Computed values

When CaSr5As4 (P-3m1) is calculated with MVS, the calculated VBM–CBM gap is 1.30 eV. We ran DFT (PBEsol) on B3P2Sb (P3m1) (-0.5% biaxial strain in the (0001) plane) and found that its lowest optical phonon frequency at Γ (imaginary shown as negative) is 122.2 cm-1, its average lattice thermal conductivity at 300 K is 155.2 W/(m·K), its lattice thermal conductivity perpendicular to the c axis at 300 K is 190.8 W/(m·K), its κ_L along the c axis at 300 K is 83.89 W/(m·K) and its average κ_L at 300 K (isotopically pure) is 178.5 W/(m·K).